DFT results

Ga₆PdBa (P4/mmm), neutral Ga_{Pd} defect, supercell size: 32 atoms by DFT (r2SCAN) => average DOS within approximately ±0.4 eV of the Fermi level 0.265 states/eV per atom
D022 Al₃V, Au_{V} defect, 20% Au doping by DFT (r2SCAN) => average DOS within approximately ±0.4 eV of the Fermi level 0.349 states/eV per atom
PtRhIr₂ (P4/mmm) by HSE12s => average DOS within approximately ±0.4 eV of the Fermi level 1.003 states/eV per atom
Nb₂Ta₄Si₂C₇P (P3m1), far configuration by OFR2 => average DOS within approximately ±0.4 eV of the Fermi level 0.422 states/eV per atom
MoZr₂HfC₄ (P1̄) by DFT (PBEsol) => average DOS within approximately ±0.4 eV of the Fermi level 0.328 states/eV per atom
Al₆Ni₃Co₂Ru (I4mm) by DFT (LDA) => average DOS within approximately ±0.4 eV of the Fermi level 0.528 states/eV per atom, largest atomic spin magnetic moment 0.001 μ_B
MoP (P3m1) by rev-vdW-DF2 => average DOS within approximately ±0.4 eV of the Fermi level 0.418 states/eV per atom
Sn₂Pt₉Sc (P4/mmm) by r2SCAN+SOC => average DOS within approximately ±0.4 eV of the Fermi level 0.433 states/eV per atom
In₆N₂P₃Sb (Pm), neutral V_{N} defect (site 2 of 2), supercell size: 24 atoms by DFT (PBEsol) => average DOS within approximately ±0.4 eV of the Fermi level 0.186 states/eV per atom
RhCaSi (P4/nmm), Ni_{Si} defect, 1-in-8 replacement by DFT (LDA) => average DOS within approximately ±0.4 eV of the Fermi level 0.503 states/eV per atom
InV₄C₂Sb (P6̄m2), Hg_{In} defect, 1-in-4 replacement by DFT (LDA) => average DOS within approximately ±0.4 eV of the Fermi level 0.803 states/eV per atom
Al₇Ag₃Y₃Ge (Cm), short dopant–dopant distance by r2SCAN+SOC => average DOS within approximately ±0.4 eV of the Fermi level 0.367 states/eV per atom
Ga₂AlCu₂NiZrSc₂ (Amm2) by DFT (PBEsol) => average DOS within approximately ±0.4 eV of the Fermi level 0.672 states/eV per atom, largest normal-mode wavenumber at the simulation cell's Brillouin-zone center 311.9 cm⁻¹
CuNi₃Y₂ (P6₃/mmc), neutral V_{Y} defect, supercell size: 36 atoms by vdW-DF2 => average DOS within approximately ±0.4 eV of the Fermi level 0.601 states/eV per atom
ordered ScTe₀.₂₅Se₀.₇₅ (Pmmm), neutral V_{Se} defect (site 1 of 2), supercell size: 32 atoms by DFT (r2SCAN) => average DOS within approximately ±0.4 eV of the Fermi level 0.672 states/eV per atom
TaMo4N5 (Amm2), neutral Mo vacancy (site 4 of 4), 50-atom cell by DFT (PBEsol) => average DOS within approximately ±0.4 eV of the Fermi level 0.432 states/eV per atom
Mo₄W₃Ta₄ (C2/m) by SG4 => average DOS within approximately ±0.4 eV of the Fermi level 0.550 states/eV per atom
NbHf₅N₆ (R32), vanadium-for-hafnium substitution (site 2 of 2), 1-in-20 replacement by DFT (r2SCAN) => average DOS within approximately ±0.4 eV of the Fermi level 0.295 states/eV per atom
IrHf₆Sb₂ (P31m) by rMGGAC => average DOS within approximately ±0.4 eV of the Fermi level 0.528 states/eV per atom
BiV₁₁Zr₁₂C₄ (R3m) by r2SCAN+rVV10+SOC => average DOS within approximately ±0.4 eV of the Fermi level 1.154 states/eV per atom
cubic Laves phase Co₂Ti, Pb_{Co} defect, 1-in-16 replacement by HSE12s (remark: doubtful: the cell isn't fully relaxed) => average DOS within approximately ±0.4 eV of the Fermi level 0.462 states/eV per atom, spin polarization near the Fermi level -9.37 %, net spin magnetization integrated over the cell 13.12 μ_B, largest atomic spin magnetic moment 2.255 μ_B
Sn₆Te₅ (C2/m) by AM05 => average DOS within approximately ±0.4 eV of the Fermi level 0.410 states/eV per atom
Pd₅Sr₂P₂ (P4/mmm), neutral V_{P} defect, supercell size: 36 atoms by DFT (r2SCAN) => average DOS within approximately ±0.4 eV of the Fermi level 0.347 states/eV per atom
LaIr2Ga2 (P4/nmm), neutral Ir vacancy (4-fold site), 30-atom cell by DFT (PBEsol) => average DOS within approximately ±0.4 eV of the Fermi level 0.580 states/eV per atom